SevenNet-l3i5 (machine-learned potential) gives orthorhombic hafnium iridium cobalt arsenide HfIr3Co3As4 [Amm2] a bulk modulus of 210 GPa. LDA+U predicts that triclinic lithium copper tungsten oxide Li2CuW2O8 [P-1] has a magnetization M of 0.08 μB per atom. HSE03 predicts that trigonal LiAlS2 (lithium aluminum disulfide) [P3m1] has a calculated minimum direct energy gap of 2.363 eV. GGA-PBE predicts that a neutral missing vanadium atom in trigonal tantalum vanadium carbide Ta2VC3 [P-3m1] (24-atom cell, μ_i = μ_i(pure element)) has a ΔE_f of 4.20 eV. r²SCAN predicts that Al at the Ge position (site 2 of 2) in tetragonal Ge5HfN8 [I-4] (substitution level 1/10) has a lattice parameter along the a axis of 6.966 Å, a unit-cell parameter c of 6.920 Å, an average nearest-neighbor distance at the 4-coordinate dopant site of 1.909 Å and a relative change in mean atomic volume of 0.167 %. PBE+D3 gives a sheet of InGaS2 [P-3m1] (2 layers) a calculated VBM–CBM gap of 1.60 eV. GGA-PBEsol gives a sheet of SbAsN2 a CBM depth below vacuum of 3.16 eV. PET-MAD-S 1.6 (machine-learned potential) predicts that CSi5 [Amm2] has a heat of formation of 0.30 eV per atom. HSE06@PBE gives AlSb [F-43m] a calculated VBM–CBM gap of 1.75 eV. Experiment gives AlSb (F-43m) a band gap of 1.58 eV (sphalerite, 300 K, indirect). EAM (force field) gives Fe2Ni3 [C2/m] a G_VRH of 83.71 GPa, a Young's modulus (Voigt–Reuss–Hill average) of 218.4 GPa, an isotropic Poisson ratio (VRH) of 0.304, a longitudinal sound velocity v_l (polycrystalline) of 5.746 km/s, a transverse wave speed c_T in a polycrystalline solid of 3.048 km/s and a θ_D^el of 461.6 K. LDA gives rock-salt scandium(III) nitride [Fm-3m] a mean density of states in a window of roughly ±0.4 eV centred on E_F of 0.045 states/eV per atom, a G_VRH of 176.6 GPa, a Young's modulus (Voigt–Reuss–Hill average) of 420.4 GPa, a C11 of 465.0 GPa, a C12 of 106.9 GPa and a C44 of 174.9 GPa. HSE06@PBE predicts that wurtzite zinc monosulfide [P63mc] has a calculated minimum direct energy gap of 3.378 eV. Measurements on ZnS (P63mc) find a band gap of 3.91 eV (2H, 2 K, gap at Gamma). LDA gives the (111) surface of Cs2TeI6 [Fm-3m] (13.4 Å film) an IP of 5.92 eV. GGA-PBE predicts that Sr3Zr2RuO9 [P-3m1] (remark: doubtful: it includes the strain energy of another functional's geometry) has a heat of formation of -2.79 eV per atom. EAM (force field) predicts that cubic intermetallic CoCu3 [Fm-3m] has a C11 of 120.6 GPa, a C12 of 135.8 GPa and a C44 of 86.85 GPa. GGA-PBEsol gives the (010) surface plane of orthorhombic intermetallic AuCuSn8 [C222] (5.8-Å-thick slab) a surface energy σ of 0.40 J m⁻². GGA-PBE gives the (110) surface plane of tetragonal intermetallic CoAgAl2 [P4/mmm] (6.1-Å-thick slab) a surface energy σ of 1.43 J m⁻². PBE0@PBE gives the (110) surface plane of tetragonal indium gallium nitride InGaN2 [I-42d] (6.8-Å-thick slab) an IP of 6.59 eV. GGA-PBEsol gives the (001) surface plane of C49 zirconium disilicide (5.5-Å-thick slab) (remark: doubtful) a mean density of states in a window of roughly ±0.2 eV centred on E_F of 0.480 states/eV per atom. RPBE gives Sb at the Si position in beta-trisilicon tetranitride (substitution level 1/12) (remark: doubtful: it includes the strain energy of another functional's geometry) a substitution energy E_sub of 6.89 eV. MACE-MPA-0+D3(BJ) (machine-learned potential) predicts that orthorhombic O8Si3Ti [Immm] has a heat of formation of -2.94 eV per atom. GGA-PBEsol gives Ti at the Al position in rhombohedral AlBiO3 (substitution level 1/8) (remark: doubtful: the moment doesn't fit the electron count, so bands are partly filled on this k-mesh) a net spin magnetic moment per cell of 0.775 μB and a maximum atom-resolved spin moment of 0.452 μB. MACE-MPA-0 (machine-learned potential) gives triclinic Ge3N4O2Si [P1] a bulk modulus of 95 GPa. SCAN gives cubic intermetallic Li2MgPb [Fm-3m] (remark: doubtful) a mean density of states in a window of roughly ±0.4 eV centred on E_F of 0.207 states/eV per atom.